PET-OMat-S (machine-learned potential) run on tetragonal Hf3Ru2Ga (P4/mmm, no. 123) finished: volume = 17.5 A^3/atom
rVV10 run on trigonal VWSe3Te (P3m1, no. 156) (remark: without LO-TO splitting) finished: highest phonon wavenumber at q = 0 (without LO–TO splitting) = 319 1/cm
DFT-PBEsol run on PtNi2Si2 (P4/mbm) finished: intrinsic resistivity at 300 K = 29.6 μΩ cm
DFT (r2SCAN) run on La2SnSe4 (C2/m) finished: ΔEf = -1.69 eV/atom
PET-OMat-S (machine-learned potential) run on cubic TaRhPtCu (F-43m, no. 216) finished: ΔEf = -0.41 eV/atom
SevenNet-0 (machine-learned potential) run on cubic ZrPdNiGa (F-43m, no. 216) finished: single-crystal elastic constant C11 = 131.9 GPa, single-crystal elastic constant C12 = 150.5 GPa, single-crystal elastic constant C44 = -23.55 GPa
DFT-PBEsol run on tetragonal ZnTiGa2 (P4/mmm, no. 123) finished: calculated Eg = 0.00 eV
PBEsol+DMFT run on tetragonal MoMn2Pt (P4/mmm, no. 123) finished: calculated Eg = 0.00 eV
DFT-PBEsol run on cubic Sr3BiBr3 (Pm-3m, no. 221) finished: single-crystal elastic constant C44 = 10.81 GPa, isotropic Poisson ratio (VRH) = 0.246, polycrystalline P-wave velocity = 3.318 km/s, aggregate shear-wave velocity VS = 1.926 km/s, ΘD (elastic) = 190.2 K
hybrid DFT (HSE06) run on orthorhombic Sc3GaInN5 (Imm2, no. 44) (remark: doubtful: the cell and its end members may not have kept one structure) finished: formation energy referenced to the Immm phases of Sc4InN5 and Ga4InN5 = 26.01 meV per atom
DFT-PBEsol run on trigonal B6PAs3Sb2 (P3m1, no. 156) finished: aggregate shear-wave velocity VS = 4.612 km/s, ΘD (elastic) = 617.9 K
HISS run on TiNbP2 (P-3m1) finished: electronic DOS in a window of about ±0.2 eV centered on the Fermi energy = 0.546 states/eV per atom, mean carrier speed at the Fermi energy = 3.969 10⁵ m/s